First-principles data

crystal & symmetry & case & method & density of states within about 0.4 eV of the Fermi energy [states/eV per atom] \\
\hline
Hf4CN2 & P1 & P1 order with 25% unlike pairs & hybrid DFT (HSE06) & 0.233 \\